Simulation summary

(001)-oriented monoclinic HfSnO$_{4}$ surface in P2$_{1}$/m, No. 11, film thickness 13.6 Å | DFT (PBEsol) | electron affinity 4.71 eV
TiPtSi$_{2}$, (010)-oriented slab, roughly 9 angstroms thick, using the ordered phase's crystallographic axes | DFT (PBE) | lattice constant a 3.842 Å | lattice constant b 6.663 Å | mean distance to the nearest neighbour 2.420 Å | height between the outermost atoms 8.819 Å